Formula	Symmetry	System	Theory	Remark	Result	observed
PdTaNbSe6	Cm	+1.5% biaxial strain in the (001) plane, other dimensions held	r2SCAN+rVV10	-	DOS within ~0.2 eV of EF 0.155 states/eV per atom; E(ε) − E(0) 3.431 meV per atom; direction-averaged in-plane stress σip (positive for tension) 1.521 GPa	-
PtZrTiS6	-	sheet	PBE+SOC	-	CBM effective mass 1.01 mₑ	-
TiCu intermetallic	R-3m, rhombohedral	-	SevenNet-l3i5 (machine-learned potential)	-	C11 127.2 GPa; C12 102.7 GPa; C13 84.10 GPa; C33 145.8 GPa; C44 33.19 GPa	-
cadmium mercury telluride (CdHg2Te3)	C2, monoclinic	-	DFT (PBEsol)	-	minimum distance from Cd to its nearest neighbors 2.800 Å; longest Cd–X distance (X = first-shell neighbor) 2.914 Å	-
Hf2VNiSi4	Pm	-	r2SCAN meta-GGA	-	ΔEf -0.4 eV/atom	-
rubidium copper titanium nitride (RbCuTiN2)	P-4m2, tetragonal	-	DFT (PBE)	-	reciprocal of the direction-averaged inverse hole effective mass 1.455 mₑ	-
Al5Ga3Te4Se4	-	sheet, +0.8% biaxial strain in its plane	DFT (PBEsol)	-	mean nearest-neighbour distance 2.527 Å; thickness t measured between outermost atomic centres 4.955 Å; minimum distance from Al to its nearest neighbors 2.482 Å; longest Al–X distance (X = first-shell neighbor) 2.637 Å	-
Co2IrAg intermetallic	Pmm2, orthorhombic	-	DFT (PBE)	-	calculated bandgap energy 0.0 eV	-
YCl3	P63/m	-2.4% uniaxial strain along [0001]	r2SCAN meta-GGA	-	mean lateral strain ε_lat 1.958 %	-
AlB3N2As2	Cm	-	GFN1-xTB (tight binding)	-	CBM effective mass 0.30 mₑ	-
Ba2YNbO6	Fm-3m	+1.5% uniaxial strain along [111]	DFT (PBE)	-	static εr 88	unstrained Ba2YNbO6 (Fm-3m): static permittivity 29 (ceramic, 300 K, at 4.9 GHz)
osbornite (TiN)	-	-0.75% biaxial strain in the (001) plane	GFN1-xTB (tight binding)	without LO-TO splitting	highest-frequency Γ mode without LO–TO splitting 305 cm⁻¹	-